Relaxed structures from a DFT study of the aqueous cleavage of the Si-N bond of Si(CH3)(NH2)2-NHSiH3 (a cluster model of SiCN) by OH⁻ with N(CH3)4⁺; 3 further explicit waters, its parts already together

They can include metastable forms and fragments. Learned potentials proposed many of the starting structures.

The reactants' complex (5 C, 30 H, 4 N, 4 O and 2 Si atoms, singlet), relaxed in B3LYP-D4 in a continuum of water:
45
pbc="F F F"
C 3.586 -0.006 0.576
Si 2.215 -0.046 -0.683
N 2.868 -0.769 -2.129
N 1.561 1.495 -1.159
N 0.897 -0.936 -0.027
Si 0.874 -2.03 1.298
O -1.38 -1.325 -1.772
C -0.652 1.632 2.032
N -2.034 1.689 1.454
C -2.665 0.331 1.537
C -2.861 2.672 2.225
C -1.957 2.115 0.019
O -0.584 -3.75 -1.8
O -0.436 0.728 -3.128
O 2.168 -3.557 -2.211
H 3.96 -1.02 0.799
H 4.434 0.592 0.207
H 3.237 0.443 1.52
H 2.448 -0.497 -3.019
H 3.883 -0.753 -2.231
H 2.196 2.133 -1.64
H 1.038 2.016 -0.456
H 0.051 -1.008 -0.63
H 1.22 -1.354 2.579
H 1.825 -3.169 1.162
H -0.496 -2.589 1.421
H -2.249 -1.186 -1.37
H -0.064 0.913 1.45
H -0.207 2.632 1.967
H -0.725 1.313 3.078
H -3.675 0.391 1.115
H -2.706 0.03 2.591
H -2.053 -0.372 0.961
H -2.903 2.346 3.271
H -3.867 2.696 1.791
H -2.388 3.658 2.151
H -2.975 2.161 -0.384
H -1.482 3.101 -0.025
H -1.362 1.379 -0.531
H -0.952 -2.781 -1.76
H -0.777 -4.134 -0.932
H -0.844 -0.051 -2.631
H 0.242 1.067 -2.498
H 1.197 -3.605 -2.042
H 2.395 -2.596 -2.147

The products' complex (5 C, 30 H, 4 N, 4 O and 2 Si atoms, singlet), relaxed in B3LYP-D4 in a continuum of water:
45
pbc="F F F"
C -2.499 -0.292 1.361
Si -0.755 -0.777 1.84
N -0.664 -0.473 3.57
N -0.514 -2.512 1.594
N 0.068 2.845 1.042
Si -0.981 3.514 -0.155
O 0.379 0.025 1.054
C -0.921 -0.073 -2.212
N 0.445 -0.489 -2.67
C 1.416 0.625 -2.411
C 0.872 -1.713 -1.914
C 0.412 -0.791 -4.137
O 2.226 -3.013 2.005
O 2.89 -0.447 1.058
O -0.932 2.372 3.701
H -2.701 -0.542 0.307
H -2.664 0.79 1.49
H -3.242 -0.825 1.979
H -1.409 -0.878 4.139
H 0.227 -0.705 4.014
H -0.618 -2.824 0.626
H -1.1 -3.118 2.171
H 0.215 1.813 1.004
H -2.26 2.763 -0.122
H -1.236 4.943 0.163
H -0.471 3.462 -1.557
H 0.966 3.314 1.172
H -0.87 0.138 -1.139
H -1.619 -0.895 -2.408
H -1.217 0.823 -2.77
H 2.409 0.306 -2.747
H 1.087 1.508 -2.97
H 1.424 0.835 -1.336
H 0.877 -1.47 -0.846
H 1.874 -1.998 -2.254
H 0.154 -2.515 -2.122
H 1.418 -1.093 -4.454
H 0.099 0.113 -4.672
H -0.303 -1.604 -4.309
H 1.242 -2.884 1.898
H 2.591 -2.151 1.703
H 1.881 -0.242 1.077
H 3.278 0.117 1.742
H -0.629 2.634 2.797
H -0.844 1.383 3.7

An intermediate (5 C, 30 H, 4 N, 4 O and 2 Si atoms, singlet), relaxed in B3LYP-D4 in a continuum of water:
45
pbc="F F F"
C 3.201 2.048 -2.363
Si 1.566 1.474 -1.578
N 1.601 2.678 -0.133
N 0.075 2.269 -2.17
N 1.603 0.119 -0.443
Si 2.085 -1.477 -0.84
O 1.295 0.131 -2.855
C -1.79 -3.013 2.939
N -1.468 -1.742 2.213
C -2.558 -0.74 2.453
C -1.36 -2.021 0.744
C -0.166 -1.194 2.714
O -2.071 1.155 -0.954
O -1.218 -0.856 -2.859
O -0.679 2.385 1.311
H 4.04 1.786 -1.694
H 3.213 3.147 -2.465
H 3.422 1.615 -3.352
H 2.414 2.528 0.469
H 1.67 3.653 -0.434
H -0.123 2.142 -3.162
H -0.017 3.26 -1.946
H 1.6 0.344 0.549
H 3.326 -1.571 -1.659
H 2.405 -2.157 0.456
H 1.067 -2.344 -1.488
H 1.64 0.363 -3.727
H -1.873 -2.79 4.01
H -2.739 -3.403 2.554
H -0.98 -3.73 2.759
H -2.616 -0.543 3.53
H -2.312 0.178 1.909
H -3.502 -1.16 2.089
H -0.584 -2.78 0.592
H -1.09 -1.092 0.23
H -2.328 -2.389 0.386
H -0.255 -1.016 3.792
H 0.041 -0.256 2.187
H 0.622 -1.928 2.509
H -1.282 1.603 -1.42
H -2.848 1.667 -1.222
H -0.283 -0.508 -2.882
H -1.662 -0.275 -2.211
H 0.189 2.506 0.785
H -1.269 1.934 0.677

An intermediate (5 C, 30 H, 4 N, 4 O and 2 Si atoms, singlet), relaxed in B3LYP-D4 in a continuum of water:
45
pbc="F F F"
C 1.815 2.48 -2.265
Si 0.441 1.885 -1.116
N 0.631 2.071 0.621
N 1.588 0.132 -0.879
N -0.804 0.856 -1.805
Si -2.421 1.346 -2.12
O -0.586 3.322 -1.187
C -1.395 -0.83 1.42
N -1.74 -2.232 1.017
C -3.057 -2.234 0.302
C -1.83 -3.096 2.239
C -0.678 -2.768 0.105
O 3.305 2.942 1.188
O 2.805 -0.874 2.283
O 4.09 0.516 0.505
H 1.585 3.445 -2.744
H 2.76 2.599 -1.71
H 2.001 1.744 -3.065
H -0.54 3.793 -2.029
H -0.032 2.701 1.067
H 2.533 0.299 -0.477
H 1.729 -0.333 -1.778
H -0.615 -0.131 -1.962
H -3.174 1.803 -0.92
H -3.139 0.146 -2.64
H -2.557 2.408 -3.153
H 0.742 1.242 1.2
H -2.178 -0.457 2.09
H -0.427 -0.844 1.934
H -1.334 -0.212 0.517
H -3.822 -1.835 0.979
H -2.969 -1.603 -0.589
H -3.298 -3.265 0.017
H -2.61 -2.691 2.894
H -0.858 -3.081 2.747
H -2.083 -4.116 1.927
H -0.633 -2.134 -0.787
H -0.942 -3.796 -0.169
H 0.281 -2.746 0.636
H 3.719 2.059 0.94
H 2.349 2.773 0.993
H 1.881 -0.629 2.132
H 3.334 -0.342 1.586
H 4.999 0.238 0.328
H 1.134 -0.553 -0.271
